DFT results

HSE gives interstitial Fe at the SiO<sub>2</sub>/Si(001) interface, graded model (1.69 x 10^14 cm^-2) (remark: an idealized interface; this method failed its lab check) a segregation energy from bulk Si of 0.23 eV and a dopant-induced potential step at the SiO<sub>2</sub>/Si interface (positive when SiO<sub>2</sub> bands rise relative to Si) of -0.10 eV.
r2SCAN with HSE06 band edges gives a largely disordered AlPt electrode on a-ZrO<sub>2</sub>, with 2 interfacial O atoms per nm² (remark: a learned potential made the glass; doubtful) a Φ<sub>Bp</sub> of 3.957 eV.
r2SCAN+rVV10 predicts that thallium fluoride (001) (Pbcm) deposited on MgMoN<sub>2</sub>(10-10) (P6<sub>3</sub>/mmc) has an ideal work of separation (W<sub>sep</sub>) of 1.02 J m-2, a d<sub>min</sub> (film–substrate) of 1.97 Å and an interfacial dipole shift of -0.46 eV.
r2SCAN+rVV10 gives ScPdSb(110) (F-43m) deposited on silicon carbide (110) (F-43m) an ideal work of separation (W<sub>sep</sub>) of 2.33 J m-2, a d<sub>min</sub> (film–substrate) of 2.21 Å and an interfacial dipole shift of -1.10 eV.
r2SCAN+rVV10 predicts that bilayer Mg3Si2O5(OH)4 (remark: this method failed a lab check: normal stiffness) has an out-of-plane interlayer force constant per unit area of 75.4 GPa/nm.
r2SCAN with HSE06 band edges gives the tantalum/boron phosphide (110) interface (remark: this method failed a lab check: a barrier's change between two contacts on one III–V crystal; this method failed a lab check: a barrier's change between two nitrides or other such compounds on Si or Ge) a Φ<sub>Bn</sub> of 0.99 eV and a Φ<sub>Bp</sub> of 0.96 eV.
r²SCAN gives a-Zn<sub>0.8</sub>Si<sub>0.2</sub>O<sub>0.73</sub>N<sub>0.31</sub> on top of gallium nitride (remark: a learned potential made the glass) a dielectric layer mass density of 4.485 g cm⁻³ and an optical dielectric constant of the insulator of 3.877.
r2SCAN+rVV10 predicts that sodium chloride (001) covered by rhodium(001) has a vertical distance across the interface of 2.59 Å.
r2SCAN+rVV10 with HSE06 band edges predicts that LuPd(110) (Pm-3m) on top of zinc selenide (110) (F-43m) (remark: this method failed a lab check: a barrier's change between two metals on one substrate) has a Φ<sub>Bn</sub> of 0.59 eV and a Φ<sub>Bp</sub> of 1.75 eV.
r2SCAN+rVV10 predicts that SRO(100) (Pnma) deposited on BaMg<sub>2</sub>Sb<sub>2</sub>(10-11) (P-3m1) has a d<sub>min</sub> (film–substrate) of 1.90 Å and an interfacial dipole shift of 1.20 eV.
r2SCAN with HSE06 band edges predicts that HfPt3 on GaN(000-1) (remark: this method failed its lab check) has a Φ<sub>Bn</sub> of 1.07 eV and a Φ<sub>Bp</sub> of 2.09 eV.
r2SCAN+rVV10 predicts that strontium titanate (110) (Pm-3m) deposited on AlInP<sub>2</sub>(100) (P-4m2) [zincblende (110)] has an ideal work of separation (W<sub>sep</sub>) of 1.74 J m-2, a d<sub>min</sub> (film–substrate) of 1.82 Å and an interfacial dipole shift of -2.13 eV.
r2SCAN+rVV10 predicts that germanium selenide monolayer/zinc(0001) has a work of adhesion W<sub>adh</sub> for rigid separation of 0.587 J m-2, an out-of-plane spacing between the 2D layer and the electrode of 3.00 Å, a work function Φ of the contact of 4.251 eV and a vacuum level shift on adding the 2D layer of -0.097 eV.
HSE predicts that magnesium germanium arsenide (110) (I-42d) on zinc germanium arsenide (110) (I-42d) (remark: not checked against measurements) has a VBO (MgGeAs<sub>2</sub> − ZnGeAs<sub>2</sub>) of -0.35 eV and a CBO (MgGeAs<sub>2</sub> − ZnGeAs<sub>2</sub>) of 0.13 eV.
r2SCAN+rVV10 with HSE06 band edges predicts that gallium phosphide (110) (F-43m) on lead titanate (100) (P4mm) has a VBO (GaP − PbTiO<sub>3</sub>) of 1.12 eV and a CBO (GaP − PbTiO<sub>3</sub>) of 0.48 eV.
r2SCAN+rVV10 with HSE06 band edges predicts that trimolybdenum silicide (100) (Pm-3n) on top of Ba<sub>2</sub>ZrS<sub>4</sub>(001) (I4/mmm) (remark: this method failed a lab check: a barrier's change between two metals on one substrate) has a Φ<sub>Bn</sub> of -1.23 eV and a Φ<sub>Bp</sub> of 2.59 eV.